{"compound": "MgIn2Se2S2", "space_group": "R-3m", "method": "DD-r²SCANH with spin-orbit coupling", "calculated electronic band gap [eV]": 2.6}